DFT results

crystal; symmetry; functional; slope of the HSE06 band gap with pressure [meV per GPa]; HSE06 gap's slope with the logarithm of the volume [eV]
rhombohedral AgVF6; #148; HSE06, on r2SCAN's cells; -55; 0.94